{"compound": "the product complex of the gas-phase protolysis TaCp(CO)4 + HBr → TaBr(CO)4 + CpH", "system": "singlet", "method": "ωB97X-D3(BJ)", "H-C bond distance (bond that forms during the reaction) [Å]": 1.10, "hydrogen-carbon bond order from Mayer analysis for the bond that the reaction forms": 0.95}
{"compound": "transition state of the gas-phase reaction Hf(MeCp)2(CH3)2 + Si(OH)(CH3)(OSiH3)2 → Hf(OSi(CH3)(OSiH3)2)(MeCp)2(CH3) + CH4", "system": "singlet path; second reactant: a molecular model of a silanol beside a methyl; surface modeled: a low-k organosilicate", "method": "ωB97X-D3(BJ)", "d(H–C) of the forming bond [Å]": 1.57, "Mayer bond order of the forming H-C bond": 0.29}